Compound	System	Functional	Remark	Result
bare ruthenium(0001)	reaction Ru(EtCp)2 → C14H17Ru* + H* (by C-H scission; Ru(EtCp)2 = bis(ethylcyclopentadienyl)ruthenium) at a full inhibitor layer of butylamine (bound by BuNH2 → C4H10N* + ½ H2; 2.5 per nm²), less one molecule per cell,, lateral cell area: 1.57 nm²	r²SCAN+rVV10	not checked against measurements; the inhibitors move aside, over an unknown barrier	ΔE, separated reactants → adsorbed products -2.84 eV
elementary step BHN(CH<sub>3</sub>)<sub>2</sub>* + * → BN(CH<sub>3</sub>)<sub>2</sub>* + H* on Mo(111)	-	RPBE//rev-vdW-DF2	not checked against measurements	ΔE<sub>r</sub> (each adsorbed species calculated separately) -0.18 eV